crystal	space group	method	formation energy [eV/atom]
tantalum diselenide (TaSe₂)	#12	r²SCAN+rVV10	-0.92
CaAl2SiN4	P3121	r2SCAN	-1.47